Computed values

r2SCAN+U run on LiTiO2 (space group P-1, no. 2) finished: bulk over shear modulus = 1.72, longitudinal sound speed = 7.29 km/s, transverse sound speed = 4.18 km/s, mean sound speed = 4.64 km/s, Debye temperature = 652 K, minimum lattice thermal conductivity = 1.9 W/(m K)
r²SCAN run on Ti4Mo2Al3 (space group C2/m) (remark: metallic, and in good metals electrons carry most of the heat) finished: bulk over shear modulus = 2.23, longitudinal sound speed = 6.47 km/s, transverse sound speed = 3.43 km/s, mean sound speed = 3.83 km/s, Debye temperature = 453 K, minimum lattice thermal conductivity = 1.2 W/(m K)
r2SCAN+rVV10 run on Sc7CBr12 (space group R3, no. 146) finished: bulk over shear modulus = 1.37, longitudinal sound speed = 3.85 km/s, transverse sound speed = 2.34 km/s, mean sound speed = 2.59 km/s, Debye temperature = 265 K, minimum lattice thermal conductivity = 0.56 W/(m K)
r²SCAN run on Gd2Cr2C3 (space group C2/m, no. 12) (remark: metallic, and in good metals electrons carry most of the heat) finished: bulk over shear modulus = 2.16, longitudinal sound speed = 5.50 km/s, transverse sound speed = 2.94 km/s, mean sound speed = 3.28 km/s, Debye temperature = 408 K, minimum lattice thermal conductivity = 1.1 W/(m K)
r²SCAN run on Mg14TiZn (space group P-6m2) (remark: metallic, and in good metals electrons carry most of the heat) finished: bulk over shear modulus = 1.84, longitudinal sound speed = 5.86 km/s, transverse sound speed = 3.29 km/s, mean sound speed = 3.66 km/s, Debye temperature = 392 K, minimum lattice thermal conductivity = 0.90 W/(m K)
r²SCAN run on tetragonal β-Bi2O3 finished: bulk over shear modulus = 1.15, longitudinal sound speed = 2.91 km/s, transverse sound speed = 1.85 km/s, mean sound speed = 2.03 km/s, Debye temperature = 233 K, minimum lattice thermal conductivity = 0.55 W/(m K); vs observed: Bi2O3 (α, P21/c): Debye temperature 316 K
r2SCAN+U run on Sr3CaMnO6 (space group R-3c, no. 167) finished: bulk over shear modulus = 1.62, longitudinal sound speed = 6.46 km/s, transverse sound speed = 3.76 km/s, mean sound speed = 4.17 km/s, Debye temperature = 517 K, minimum lattice thermal conductivity = 1.3 W/(m K)
r2SCAN+rVV10 run on Cs2LiVS4 (space group Fddd, no. 70) finished: bulk over shear modulus = 2.24, longitudinal sound speed = 2.99 km/s, transverse sound speed = 1.58 km/s, mean sound speed = 1.77 km/s, Debye temperature = 169 K, minimum lattice thermal conductivity = 0.35 W/(m K)